Crystal; Space group; System; Functional; Remark; Result
4H-silicon carbide; -; B_C-C_i complex, 4H polytype, charge -1, Cs symmetry, local vibrational mode: the 3rd highest of 3 found about its light atoms, in a phonon gap; PBEsol at r2SCAN's lattice; its lab check passed, but had no case like this; ω_harm 635 cm-1
otherwise H-terminated Si(001)-2×1; -; "band of the B-Cl stretch of Cl bonded to B (mixed with the Si-B stretch of B bonded to two Cl and Si; one mode per cell) at the reacting site after the step BCl3(g) → BCl2* + Cl* (at the two atoms of one dimer (bare Si and bare Si)), A_cell = 2.4 nm²"; r2SCAN+rVV10; the product may have lower forms; harmonic vibrational wavenumber ν̃ 857 cm-1
alpha-quartz SiO2; P3221; C on Si's site next to interstitial K, charge 0, C1 symmetry, local vibrational mode: the 2nd highest of 3, in a phonon gap; PBEsol at r2SCAN's lattice; its lab check passed, but had no case like this; ω_harm 1029 cm-1
hydroxylated m-HfO2(-111) with 2.3 terminal and 2.3 bridging OH groups per nm²; -; "band of the O-H stretch of hydrogen-bonded OH bonded to two Hf (the 3rd highest in wavenumber of 3 such; one mode per cell) at the reacting site after the step (O)2HfCl2* + H2O → (O)2HfCl(OH)* + HCl (earlier: HfCl4 binds at O-H and loses Cl as HCl, then the grafted group loses Cl as HCl to another O-H), A_cell = 1.3 nm²"; rev-vdW-DF2; "such values missed their lab check in r2SCAN+rVV10; the product may have lower forms"; harmonic vibrational wavenumber ν̃ 2949 cm-1
hydroxylated (0001) surface of α-Al2O3 at a bridging OH coverage of 15.3 nm⁻²; -; band of the O-H stretch of weakly hydrogen-bonded OH bonded to two Al (2 modes per cell) at the reacting site after the step O-H* + SiMe3(NMe2) → O-SiMe3* + HNMe2, A_cell = 1.4 nm²; r2SCAN+rVV10; "such values missed their lab check in r2SCAN+rVV10; the product may have lower forms"; "intensity-weighted ⟨ν̃_harm⟩ 3863 cm-1; harmonic wavenumber with deuterium substituted for hydrogen 2811 cm-1"
β-Si3N4(0001) with 6.0 NH2 and 6.0 NH per nm²; -; "band of the antisymmetric Si-N stretch of NH bonded to two Si (mixed with the bend of NH bonded to two Si; motion of the slab's own bonds; 9 modes per cell), 1.5 nm² cell"; rev-vdW-DF2; such values missed their lab check in r2SCAN+rVV10; intensity-weighted ⟨ν̃_harm⟩ 931 cm-1
H-passivated Si0.5Ge0.5(100)-2×1 surface with one H atom per dimer atom; -; band of the Si-H stretch of SiH bonded to three Ge (one mode per cell) at the reacting site after the step Si-H* + Hf(NMe2)4 → Si-Hf(NMe2)3* + HNMe2, A_cell = 1.2 nm²; rev-vdW-DF2; "one random arrangement of the alloy; the product may have lower forms"; harmonic vibrational wavenumber ν̃ 2047 cm-1
H-saturated Ge(100)-2×1 (two H per dimer, one on each Ge); -; band of the Ge-H stretch of GeH bonded to three Ge (3 modes per cell) at the reacting site after the step Ge-H* + Hf(NMe2)4 → Ge-Hf(NMe2)3* + HNMe2, A_cell = 1.3 nm²; rev-vdW-DF2; the product may have lower forms; intensity-weighted ⟨ν̃_harm⟩ 1931 cm-1